DFT results

compound	symmetry	theory	remark	energy of mixing ΔE_mix (reference states: ThAl₃ and LuAl₃, both in space group P63/mmc) [meV/atom]
LuThAl6	P-6m2	DFT (r2SCAN)	doubtful	19.56